Relaxed structures from a DFT study of Cd on Ga's site at the Sb core of the 90° Shockley partial in GaSb (F-43m)

They can include metastable forms and reference structures, such as a clean host or a free molecule. Learned potentials proposed many of the starting structures, and made any amorphous part.

The defect in the dipole's cell (CdGa287Sb288), relaxed in r2SCAN:
576
Lattice="21.2393 -21.3152 0.0118 23.7565 21.3152 -0.032 0 0 17.3492" pbc="T T T"
Sb 22.123 -18.205 0.012
Ga 24.598 -17.309 0.012
Sb 24.485 -14.651 0.008
Sb 16.964 -14.643 0.019
Ga 19.469 -13.754 0.014
Ga 26.952 -13.718 0.002
Sb 11.873 -11.067 0.006
Sb 19.441 -11.088 0.01
Sb 26.918 -11.077 0
Ga 21.948 -10.208 0.005
Sb 29.427 -7.564 -0.004
Sb 21.981 -7.546 0.006
Ga 24.487 -6.657 0.002
Ga 31.919 -6.7 0.017
Ga 9.306 -6.616 0.016
Ga 16.982 -6.642 -0.001
Sb 31.971 -4.051 0.018
Sb 9.214 -3.951 0.018
Sb 24.605 -3.996 0.001
Ga 4.151 -3.102 0.017
Ga 19.653 -3.106 0
Ga 27.113 -3.099 -0.007
Sb 20.007 -0.459 0
Ga 1.23 0.451 0.032
Sb 22.851 3.104 -0.004
Sb 15.519 3.233 0
Ga 25.375 4.01 -0.005
Ga 17.997 4.055 0
Sb 33.11 6.599 0.027
Sb 18.069 6.688 0.006
Sb 25.503 6.668 -0.002
Ga 28.028 7.545 0.002
Ga 20.554 7.564 -0.003
Ga 35.638 7.562 0.009
Sb 13.125 10.182 -0.016
Sb 20.578 10.211 0.002
Sb 28.068 10.21 -0.001
Ga 15.61 11.046 0.027
Ga 23.066 11.106 -0.007
Ga 30.588 11.096 0.012
Sb 23.027 13.762 -0.011
Sb 30.559 13.768 -0.005
Ga 18.056 14.578 -0.014
Ga 25.52 14.655 -0.012
Sb 25.411 17.314 -0.019
Ga 20.41 18.172 -0.021
Sb 3.772 -0.446 0.097
Ga 8.598 0.432 0.079
Ga 33.034 3.896 0.081
Sb 15.584 13.682 0.069
Ga 34.472 -3.247 0.193
Ga 14.949 0.673 0.337
Sb 34.995 -0.672 0.713
Ga 12.659 0.661 1.338
Sb 37.649 -0.625 1.916
Sb 13.228 -3.857 2.004
Sb 11.879 3.152 2.024
Sb 30.627 -11.098 2.145
Ga 13.174 -6.547 2.095
Ga 15.856 -3.045 2.142
Sb 31.06 -0.529 2.12
Ga 26.273 0.46 2.093
Ga 42.509 0.476 2.134
Cd 36.871 3.823 2.145
Ga 7.035 4.056 2.121
Ga 14.29 4.145 2.133
Ga 9.418 7.589 2.099
Sb 21.655 17.283 2.15
Ga 24.123 18.195 2.147
Sb 18.38 -18.19 2.176
Ga 20.869 -17.3 2.181
Sb 20.745 -14.644 2.177
Sb 28.188 -14.62 2.153
Ga 15.632 -13.767 2.179
Ga 23.236 -13.76 2.173
Sb 15.664 -11.084 2.171
Sb 23.195 -11.103 2.17
Ga 33.127 -10.285 2.16
Ga 10.626 -10.156 2.193
Ga 18.179 -10.192 2.18
Ga 25.683 -10.208 2.171
Sb 33.116 -7.659 2.166
Sb 25.707 -7.557 2.169
Sb 10.634 -7.457 2.18
Sb 18.216 -7.522 2.186
Ga 20.741 -6.652 2.177
Ga 28.2 -6.683 2.161
Sb 5.457 -3.968 2.195
Sb 20.865 -3.989 2.184
Sb 28.287 -4.03 2.162
Ga 30.778 -3.177 2.185
Ga 38.006 -3.241 2.167
Ga 23.39 -3.092 2.168
Ga 7.966 -3.02 2.229
Sb 16.41 -0.429 2.243
Sb 23.724 -0.443 2.15
Ga 18.901 0.447 2.201
Ga 5.082 0.458 2.248
Sb 4.599 3.102 2.169
Sb 19.148 3.103 2.172
Sb 26.628 3.106 2.152
Ga 21.644 4 2.169
Ga 29.199 3.965 2.161
Sb 29.3 6.641 2.163
Sb 36.878 6.642 2.153
Sb 21.766 6.656 2.167
Sb 14.352 6.755 2.17
Ga 31.85 7.5 2.205
Ga 16.849 7.559 2.175
Ga 24.265 7.56 2.166
Sb 16.856 10.191 2.19
Sb 24.309 10.22 2.166
Sb 31.873 10.199 2.179
Ga 19.333 11.086 2.171
Ga 26.815 11.113 2.165
Sb 19.292 13.733 2.169
Sb 26.791 13.778 2.161
Ga 21.769 14.632 2.16
Ga 29.3 14.681 2.167
Sb 23.773 20.854 2.156
Ga 35.591 -6.807 2.278
Sb 34.166 2.954 2.297
Sb 35.566 -4.177 2.379
Sb 7.672 -0.357 2.414
Ga 33.482 0.422 2.599
Sb 12.669 -0.378 3.87
Ga 12.077 -2.974 4.226
Sb 41.244 -0.476 4.248
Ga 29.858 0.445 4.247
Ga 38.688 0.463 4.236
Ga 10.676 4.105 4.223
Sb 22.13 -18.202 4.348
Ga 24.605 -17.305 4.349
Sb 16.962 -14.656 4.332
Sb 24.478 -14.655 4.342
Ga 19.468 -13.765 4.341
Ga 26.956 -13.768 4.336
Sb 19.444 -11.1 4.34
Sb 26.903 -11.122 4.335
Ga 29.386 -10.255 4.32
Ga 14.393 -10.153 4.328
Ga 21.95 -10.217 4.339
Sb 21.986 -7.556 4.338
Sb 29.378 -7.623 4.329
Sb 14.411 -7.458 4.304
Ga 31.879 -6.851 4.334
Ga 24.486 -6.659 4.336
Sb 31.878 -4.236 4.331
Sb 24.604 -4.002 4.332
Ga 19.619 -3.084 4.349
Ga 27.107 -3.11 4.329
Sb 27.372 -0.456 4.305
Ga 1.248 0.459 4.327
Sb 15.439 3.101 4.278
Sb 22.865 3.105 4.334
Sb 8.207 3.227 4.323
Ga 17.925 3.984 4.334
Ga 25.39 4.006 4.325
Ga 40.852 3.992 4.332
Sb 18.038 6.638 4.342
Sb 10.655 6.734 4.253
Sb 25.518 6.67 4.329
Ga 20.528 7.531 4.334
Ga 35.641 7.543 4.319
Ga 13.129 7.599 4.337
Ga 28.044 7.559 4.327
Sb 13.119 10.221 4.341
Sb 20.564 10.184 4.334
Sb 28.093 10.234 4.328
Ga 23.051 11.09 4.335
Ga 30.618 11.142 4.337
Sb 23.015 13.747 4.33
Sb 30.624 13.833 4.329
Ga 18.055 14.601 4.345
Ga 25.506 14.641 4.326
Sb 25.388 17.298 4.318
Ga 20.416 18.193 4.316
Sb 11.875 -11.079 4.369
Ga 16.957 -6.604 4.353
Ga 9.389 -6.495 4.358
Sb 39.217 -4.068 4.357
Sb 17.046 -3.932 4.363
Sb 9.412 -3.784 4.359
Ga 4.118 -3.117 4.351
Sb 3.757 -0.457 4.351
Sb 19.987 -0.437 4.423
Ga 15.153 0.43 4.391
Ga 22.536 0.454 4.359
Sb 30.398 3.064 4.375
Sb 38.371 3.077 4.367
Sb 33.104 6.59 4.402
Ga 15.621 11.032 4.367
Sb 15.604 13.659 4.407
Ga 34.288 -3.286 4.544
Ga 33.012 3.886 4.46
Ga 8.787 0.659 4.685
Sb 33.789 -0.697 5.06
Ga 11.071 0.649 5.692
Sb 31.143 -0.676 6.263
Sb 37.66 -0.523 6.433
Ga 42.501 0.458 6.419
Sb 11.824 3.138 6.371
Ga 9.427 7.573 6.441
Sb 18.394 -18.201 6.522
Ga 20.88 -17.306 6.526
Sb 20.738 -14.65 6.514
Sb 28.186 -14.613 6.521
Ga 15.7 -13.751 6.502
Ga 23.232 -13.767 6.514
Sb 15.672 -11.076 6.492
Sb 23.188 -11.11 6.512
Sb 30.629 -11.106 6.487
Ga 33.116 -10.255 6.522
Ga 10.621 -10.15 6.53
Ga 18.191 -10.2 6.506
Ga 25.677 -10.221 6.502
Sb 25.694 -7.571 6.506
Sb 33.107 -7.63 6.53
Sb 10.632 -7.458 6.529
Sb 18.227 -7.535 6.503
Ga 20.749 -6.659 6.505
Ga 28.187 -6.713 6.501
Ga 13.17 -6.55 6.494
Sb 28.249 -4.07 6.503
Sb 5.431 -4.001 6.51
Sb 20.875 -4 6.502
Sb 13.217 -3.858 6.481
Ga 30.739 -3.276 6.48
Ga 37.96 -3.18 6.512
Ga 23.4 -3.101 6.504
Ga 7.927 -3.047 6.507
Sb 23.745 -0.453 6.517
Ga 26.252 0.476 6.497
Sb 4.598 3.116 6.508
Sb 19.125 3.092 6.508
Sb 26.599 3.12 6.511
Ga 14.307 4.004 6.462
Ga 21.635 3.987 6.499
Ga 29.144 4.004 6.508
Ga 37.079 3.97 6.526
Ga 7.046 4.068 6.519
Sb 21.76 6.648 6.503
Sb 36.949 6.647 6.488
Sb 14.331 6.654 6.485
Sb 29.284 6.668 6.507
Ga 16.818 7.525 6.511
Ga 24.264 7.545 6.498
Ga 31.828 7.538 6.533
Sb 16.844 10.166 6.533
Sb 24.305 10.206 6.5
Sb 31.863 10.224 6.516
Ga 19.328 11.058 6.502
Ga 26.812 11.095 6.497
Sb 19.3 13.704 6.498
Sb 26.78 13.758 6.493
Ga 21.767 14.639 6.497
Ga 29.286 14.652 6.491
Sb 21.66 17.297 6.49
Ga 24.132 18.205 6.488
Sb 23.806 20.867 6.466
Ga 35.595 -6.807 6.581
Sb 35.563 -4.18 6.649
Ga 15.81 -3.005 6.555
Sb 7.336 -0.431 6.613
Ga 4.856 0.455 6.556
Ga 18.674 0.451 6.582
Sb 34.532 3.069 6.619
Sb 16.072 -0.346 6.737
Ga 35.236 0.494 6.934
Sb 11.069 -0.41 8.203
Ga 38.897 0.432 8.546
Ga 30.137 0.452 8.544
Sb 14.443 -7.516 8.639
Ga 11.716 -3.004 8.553
Sb 27.55 -0.457 8.596
Sb 41.384 -0.468 8.621
Sb 30.475 3.093 8.634
Ga 10.692 4.087 8.556
Sb 10.647 6.713 8.609
Ga 13.133 7.554 8.649
Sb 22.137 -18.206 8.692
Ga 24.609 -17.307 8.69
Sb 24.487 -14.65 8.682
Sb 16.971 -14.642 8.68
Ga 19.479 -13.754 8.686
Ga 26.954 -13.718 8.677
Sb 11.881 -11.098 8.693
Sb 19.44 -11.09 8.683
Sb 26.919 -11.076 8.674
Ga 14.404 -10.197 8.666
Ga 21.948 -10.208 8.68
Ga 29.411 -10.209 8.655
Sb 29.426 -7.564 8.67
Sb 21.981 -7.546 8.681
Ga 24.488 -6.657 8.677
Ga 31.918 -6.702 8.692
Ga 9.305 -6.613 8.696
Ga 16.98 -6.648 8.675
Sb 31.966 -4.052 8.691
Sb 39.209 -4.108 8.655
Sb 17.102 -3.985 8.669
Sb 24.608 -3.995 8.677
Sb 9.213 -3.949 8.695
Ga 4.152 -3.103 8.693
Ga 19.652 -3.109 8.676
Ga 27.119 -3.098 8.669
Sb 20.006 -0.461 8.676
Ga 1.234 0.45 8.709
Ga 22.518 0.456 8.66
Sb 8.273 3.111 8.656
Sb 22.847 3.104 8.676
Sb 38.352 3.058 8.692
Sb 15.518 3.233 8.674
Ga 33.088 3.904 8.733
Ga 25.369 4.01 8.677
Ga 40.851 4.011 8.662
Ga 17.994 4.056 8.674
Sb 33.103 6.601 8.695
Sb 18.068 6.688 8.68
Sb 25.503 6.668 8.674
Ga 28.027 7.547 8.677
Ga 35.638 7.516 8.657
Ga 20.553 7.564 8.671
Sb 13.125 10.181 8.658
Sb 20.578 10.211 8.675
Sb 28.066 10.212 8.675
Ga 15.61 11.045 8.701
Ga 23.065 11.107 8.668
Ga 30.586 11.095 8.687
Sb 15.584 13.68 8.743
Sb 23.027 13.763 8.666
Sb 30.559 13.768 8.671
Ga 18.057 14.569 8.66
Ga 25.52 14.656 8.663
Sb 25.412 17.314 8.656
Ga 20.403 18.183 8.656
Sb 3.775 -0.447 8.774
Ga 8.599 0.433 8.752
Ga 34.467 -3.259 8.863
Ga 14.948 0.673 9.011
Sb 34.987 -0.679 9.366
Ga 12.658 0.662 10.013
Sb 37.625 -0.662 10.59
Sb 13.227 -3.86 10.678
Sb 11.878 3.153 10.699
Sb 28.189 -14.62 10.828
Ga 23.243 -13.756 10.848
Sb 15.649 -11.11 10.846
Sb 23.198 -11.1 10.845
Sb 30.627 -11.099 10.82
Ga 33.127 -10.287 10.835
Ga 25.687 -10.204 10.846
Sb 33.114 -7.662 10.84
Sb 25.713 -7.551 10.844
Ga 28.207 -6.673 10.836
Ga 13.173 -6.551 10.77
Sb 28.302 -4.017 10.837
Ga 38.002 -3.275 10.841
Ga 23.389 -3.095 10.843
Ga 15.854 -3.047 10.816
Sb 31.105 -0.497 10.797
Sb 23.726 -0.444 10.825
Ga 26.277 0.46 10.767
Ga 42.51 0.47 10.812
Sb 4.61 3.103 10.844
Sb 19.143 3.103 10.847
Sb 26.638 3.106 10.827
Ga 36.942 3.855 10.838
Ga 21.637 4.001 10.844
Ga 29.214 3.965 10.835
Ga 7.043 4.057 10.795
Ga 14.289 4.145 10.808
Sb 29.301 6.641 10.837
Sb 36.884 6.567 10.83
Sb 21.764 6.657 10.842
Sb 14.352 6.755 10.845
Ga 9.418 7.589 10.773
Ga 16.848 7.559 10.85
Ga 24.264 7.561 10.841
Sb 24.307 10.22 10.84
Ga 19.334 11.083 10.845
Ga 26.813 11.115 10.84
Sb 19.294 13.728 10.843
Sb 26.79 13.779 10.835
Ga 21.767 14.635 10.835
Ga 29.3 14.681 10.842
Sb 21.653 17.289 10.824
Ga 24.123 18.194 10.822
Sb 23.775 20.853 10.831
Sb 18.395 -18.193 10.851
Ga 20.885 -17.294 10.855
Sb 20.75 -14.641 10.851
Ga 15.657 -13.803 10.854
Ga 10.628 -10.167 10.868
Ga 18.172 -10.212 10.854
Sb 10.635 -7.466 10.855
Sb 18.209 -7.536 10.861
Ga 20.736 -6.66 10.852
Sb 5.459 -3.968 10.869
Sb 20.863 -3.995 10.858
Ga 30.797 -3.154 10.863
Ga 7.965 -3.017 10.904
Sb 16.408 -0.431 10.917
Ga 18.899 0.447 10.876
Ga 5.087 0.459 10.923
Ga 31.85 7.499 10.88
Sb 16.856 10.191 10.865
Sb 31.872 10.197 10.853
Ga 35.589 -6.814 10.952
Sb 34.29 3.01 10.968
Sb 35.557 -4.184 11.053
Sb 7.675 -0.355 11.088
Ga 33.554 0.443 11.29
Sb 12.668 -0.378 12.544
Ga 12.076 -2.973 12.899
Sb 41.226 -0.465 12.92
Ga 38.646 0.45 12.874
Ga 29.872 0.45 12.917
Ga 10.678 4.105 12.899
Sb 10.656 6.734 12.928
Sb 22.146 -18.202 13.016
Ga 24.617 -17.302 13.021
Sb 16.968 -14.655 13.02
Sb 24.481 -14.653 13.018
Ga 19.478 -13.765 13.019
Ga 26.959 -13.766 13.011
Sb 11.882 -11.109 13.031
Sb 19.444 -11.102 13.017
Sb 26.906 -11.12 13.01
Ga 29.388 -10.252 12.994
Ga 14.393 -10.163 13.006
Ga 21.951 -10.217 13.014
Sb 21.986 -7.557 13.013
Sb 29.381 -7.62 13.004
Sb 14.41 -7.466 12.977
Ga 31.881 -6.848 13.009
Ga 24.488 -6.658 13.01
Ga 16.955 -6.61 13.027
Ga 9.388 -6.493 13.028
Sb 31.881 -4.232 13.007
Sb 39.219 -4.079 13.032
Sb 24.608 -4.001 13.006
Sb 17.044 -3.936 13.036
Sb 9.412 -3.783 13.031
Ga 4.12 -3.118 13.025
Ga 19.617 -3.086 13.022
Ga 27.112 -3.107 13.003
Sb 3.761 -0.458 13.024
Sb 27.383 -0.453 12.976
Ga 1.253 0.458 12.999
Ga 22.534 0.454 13.03
Sb 15.437 3.101 12.953
Sb 22.862 3.105 13.004
Sb 30.439 3.064 13.034
Sb 38.322 3.094 12.977
Sb 8.209 3.227 13
Ga 17.922 3.984 13.009
Ga 25.387 4.006 12.992
Ga 40.849 3.997 12.981
Sb 18.037 6.638 13.017
Sb 25.518 6.67 13.001
Ga 20.527 7.531 13.009
Ga 35.639 7.5 13.02
Ga 13.13 7.598 13.012
Ga 28.044 7.56 13.001
Sb 13.119 10.22 13.016
Sb 20.563 10.184 13.01
Sb 28.091 10.234 13.001
Ga 15.621 11.031 13.042
Ga 23.05 11.09 13.009
Ga 30.616 11.141 13.012
Sb 23.015 13.747 13.003
Sb 30.624 13.832 13.002
Ga 18.057 14.591 13.02
Ga 25.506 14.641 13.001
Sb 25.389 17.297 12.992
Ga 20.41 18.2 12.988
Sb 19.985 -0.439 13.095
Ga 15.152 0.43 13.066
Sb 33.097 6.59 13.084
Sb 15.603 13.657 13.083
Ga 34.29 -3.284 13.222
Ga 33.073 3.891 13.157
Ga 8.788 0.66 13.36
Sb 33.803 -0.69 13.751
Ga 11.071 0.649 14.367
Sb 31.146 -0.671 14.938
Sb 11.824 3.138 15.048
Sb 37.657 -0.529 15.094
Ga 42.5 0.456 15.091
Ga 14.307 4.004 15.138
Ga 9.427 7.573 15.116
Sb 23.807 20.867 15.134
Sb 18.397 -18.202 15.174
Ga 20.882 -17.306 15.178
Sb 20.739 -14.649 15.193
Sb 28.186 -14.613 15.196
Ga 23.232 -13.767 15.189
Ga 15.701 -13.75 15.192
Sb 15.672 -11.075 15.171
Sb 23.188 -11.109 15.186
Sb 30.629 -11.106 15.161
Ga 33.116 -10.255 15.196
Ga 10.621 -10.15 15.189
Ga 18.191 -10.199 15.184
Ga 25.677 -10.22 15.176
Sb 25.696 -7.57 15.18
Sb 33.107 -7.63 15.205
Sb 10.632 -7.458 15.191
Sb 18.227 -7.535 15.177
Ga 20.75 -6.659 15.18
Ga 28.189 -6.711 15.176
Ga 13.17 -6.55 15.165
Sb 28.252 -4.068 15.179
Sb 5.431 -4.002 15.184
Sb 20.875 -4 15.175
Sb 13.217 -3.858 15.154
Ga 30.742 -3.272 15.157
Ga 37.959 -3.185 15.178
Ga 23.4 -3.101 15.176
Ga 7.927 -3.047 15.181
Ga 15.81 -3.005 15.228
Sb 23.745 -0.453 15.187
Ga 4.857 0.455 15.231
Ga 26.251 0.476 15.164
Sb 4.598 3.116 15.184
Sb 19.125 3.092 15.181
Sb 26.602 3.12 15.171
Ga 21.635 3.987 15.171
Ga 29.148 4.003 15.16
Ga 37.083 3.972 15.198
Ga 7.046 4.068 15.195
Sb 21.76 6.648 15.177
Sb 36.95 6.649 15.191
Sb 14.331 6.653 15.16
Sb 29.284 6.668 15.179
Ga 16.818 7.525 15.186
Ga 24.264 7.545 15.171
Ga 31.828 7.538 15.225
Sb 16.844 10.166 15.208
Sb 24.305 10.206 15.173
Sb 31.863 10.223 15.189
Ga 19.328 11.058 15.179
Ga 26.812 11.094 15.172
Sb 19.3 13.704 15.176
Sb 26.78 13.758 15.167
Ga 21.767 14.638 15.169
Ga 29.286 14.652 15.165
Sb 21.661 17.295 15.158
Ga 24.132 18.205 15.16
Ga 35.594 -6.806 15.257
Sb 35.562 -4.179 15.328
Sb 7.336 -0.431 15.287
Ga 18.673 0.451 15.255
Sb 34.536 3.073 15.332
Sb 16.071 -0.346 15.411
Ga 35.242 0.497 15.634
Sb 11.068 -0.411 16.878
Ga 11.716 -3.004 17.227
Ga 30.121 0.45 17.217
Ga 38.926 0.427 17.182
Ga 10.691 4.086 17.233
Ga 14.404 -10.187 17.343
Ga 29.411 -10.209 17.33
Sb 14.445 -7.508 17.312
Sb 39.207 -4.098 17.331
Sb 17.104 -3.981 17.343
Sb 27.538 -0.459 17.267
Sb 41.399 -0.484 17.293
Ga 22.52 0.457 17.332
Sb 38.411 3.025 17.295
Sb 8.271 3.11 17.333
Sb 30.439 3.093 17.296
Ga 40.858 4.005 17.307
Sb 10.647 6.713 17.284
Ga 13.133 7.554 17.324
